complex of one oxygen vacancy and 2 hydrogen atoms near the a-SiO₂/a-InGaZnO₄ interface, 6.3 Å into the a-InGaZnO₄ from interface 2
functional: r²SCAN
remark: one site in one model; shallow levels aren't counted; the passivant doesn't stay bonded at the defect; includes a wider rearrangement of the stack; its depth differs with its charge
stable charge state across the a-InGaZnO₄ band gap: 4 e

Si replacing Al near the interface of an amorphous Al₂O₃ layer on amorphous InGaZnO₄, 0.5 Å deep in the a-Al₂O₃ layer measured from interface 2, bonded to 4 O
functional: HISS
remark: one site in one model; shallow levels aren't counted
stable charge state across the a-InGaZnO₄ band gap: 1 e

substitutional carbon (C_O) with additional hydrogen near the a-HfO₂/a-InGaZnO₄ heterointerface, 6.1 Å into the a-InGaZnO₄ from interface 1
functional: TASK
remark: one site in one model; shallow levels aren't counted; the passivant doesn't stay bonded at the defect; includes a wider rearrangement of the stack; its depth differs with its charge
stable charge state across the a-InGaZnO₄ band gap: 7 e